GGA-PBEsol predicts that Fe5CoNi [R3m] (+3% biaxial strain in the (10-10) plane) (remark: doubtful: the cells may be in different spin or electronic states, so their differences needn't come from the stated change) has a V/N of 10.6 Å³/atom.